Calculated properties

## a Ga vacancy near the interface of Al2O3 on Ga-terminated GaAs(001), 6.1 Å into the GaAs from interface 1, the upper cation-terminated (001) face of GaAs against Al2O3, at a site bonded to 4 As, Fermi level at the VBM of GaAs, against α-Ga
HISS results
remark: one site in one model; the defect moves or rebonds away from this site; a hybrid's energy for a metal is a doubtful reference; not checked against measurements
formation energy (charge 0): 4.65 eV

## hydroxylated (101) face of α-cristobalite SiO2 with 4.9 OH nm⁻² present as single silanols, band of the Si-O stretch of OH bonded to Si (mixed with the motion of the slab's own bonds; 2 modes per cell) at the reacting site before the step O-HfI3* + NH3 → O-HfI2(NH2)* + HI (earlier: HfI4 binds at O-H and loses I as HI), computational cell 1.6 nm² in area
r2SCAN+rVV10 results
remark: not checked against measurements
infrared intensity (per cell, field normal to the surface): 21 km/mol

## solid Os(C9H5F3N3)2(CO)2 (C9H5F3N3 has SMILES FC(F)(F)c1cc(-c2ccccn2)[n-]n1), molecular crystal in P2/c with Z = 4 in the primitive cell, ordered approximant of a disordered structure
rev-vdW-DF2 results
remark: this method missed its lab check on differences between like compounds
change in zero-point energy on sublimation: -3.3 kJ/mol

## c-BN, cobalt atom occupying a boron lattice site (Co_B), net spin moment: 2 μB for charge 0, 3 μB for charge -1
HSE results
remark: such values missed their lab check
relaxation energy (charge 0, from the geometry of charge -1): 0.51 eV
Huang Rhys factor (charge 0, from the geometry of charge -1): 5.3
effective phonon energy (charge 0, along the 0/-1 configuration coordinate): 82 meV
relaxation energy (charge -1, from the geometry of charge 0): 0.55 eV
Huang Rhys factor (charge -1, from the geometry of charge 0): 5.6
effective phonon energy (charge -1, along the 0/-1 configuration coordinate): 86 meV

## In-Ga-Zn oxide (amorphous, 3:1:1 metal atomic ratio), In atom (bonded to 6 O at 2.03 to 2.45 Å), pristine structure from quench run 8
r2SCAN with semicore states results
remark: such values missed their lab check, which had only other elements; a learned potential made the glass
quadrupole coupling C_Q of ¹¹⁵In: 200 MHz

## an adlayer of atomic B on Ir(100), 1.19 nm² cell
rev-vdW-DF2 results
remark: lies above a mixture of thinner and denser layers in rev-vdW-DF2
work function (10.1 per nm²): 5.25 eV
mean Bader charge per adsorbate (10.1 per nm²): 0.31 e

## hydroxylated w-ZnO(0001) with a bridging OH coverage of 5.6 nm⁻², Cl atom (bonded to Si; one of 2 alike) of intact adsorbed SiHCl3, at a coverage of 0.92/nm²
PBEsol ΔSCF on r2SCAN+rVV10 geometries results
remark: its lab check passed, but had no case like this; the slab has an unscreened polarization field; the slab's own field lowers the top's lines by roughly 0.2 eV against the substrate's; at best metastable, as a reacted form is lower; a bond of the surface opens
core-level Cl 2p3/2 binding energy (from the vacuum level of the adsorbate-free surface, calibrated to one measured line): 202.57 eV

## W-site B in amorphous W36Si14N50, mean of the per-site values
PBEsol on r2SCAN geometries results
remark: not checked against measurements; a learned potential made the glass; some hops don't start from their lowest state; some hops differ from the host atom's; only 2 sites gave a value; sites were chosen for an easy hop of the host's atom
binding energy to a neighbouring W vacancy (positive if they attract): -0.07 eV
activation energy of the vacancy hop relative to W's own (barrier difference less binding): -0.64 eV

## clean Ta-terminated θ-TaN(0001) surface with an adsorbed Zn_2 cluster, no reaction with the surface
r2SCAN+rVV10 results
remark: this method missed its lab check; the slab's magnetism may be an artefact
energy of the heaped or upright form less the flat-lying form: 1.47 eV

## thermal ALD of W on W(110) from WCl5, then H2, doses: 10 Pa for 2 s then 100 Pa for 10 s, with 5 s purges
a mean-field microkinetic model on optB88-vdW//rev-vdW-DF2 (worse than guessing on published processes) results
remark: this model missed its lab check; depends on steps whose barriers are unknown
lowest temperature of the ALD window (scanned from 50 to 400 °C): 375 °C
highest temperature of the ALD window (scanned from 50 to 400 °C): 400 °C

## ALD surface step HI* + O* → OH* + I* on Mo(110) with 10.7 nm⁻² of preadsorbed O, slab area 1.12 × 10⁻¹⁴ cm² per cell
optB88-vdW//rev-vdW-DF2 results
remark: not checked against measurements; the layer has a lower arrangement that the search missed
reaction energy (each species adsorbed separately): -1.21 eV

## amorphous gallium zinc oxide with an atomic Ga:Zn ratio of 1:1, Ga atom (bonded to 4 O; 3.79 Å from the defect) at an O vacancy holding two H (charge +2; as one H on metal and a hydroxyl; the missing O was bonded to 2 Ga and 1 Zn; nearest metals Ga at 1.9 Å, Ga at 1.9 Å, Ga at 3.5 Å, Zn at 3.8 Å and Ga at 3.8 Å)
r²SCAN results
remark: such values missed their lab check; a learned potential made the glass; includes a lasting rearrangement of the glass
quadrupole coupling C_Q of ⁷¹Ga: -14.5 MHz
field-gradient asymmetry η: 0.68